the reaction cyclo[C(CH2CH2)CHCHCHCHCH]* + O* → cyclo[C(CHCH2)CHCHCHCHCH]* + OH* on Ru(10-15); rev-vdW-DF2 (remark: this method missed its lab check; a lower path, on which other bonds change too, may exist); barrier height from the separately adsorbed reactants: 1.52 eV
the reaction CH2CH* + O* → CH2C* + OH* on Mo(321); optB88-vdW//rev-vdW-DF2 (remark: the same calculation in rev-vdW-DF2 missed its lab check); barrier height from the separately adsorbed reactants: 1.19 eV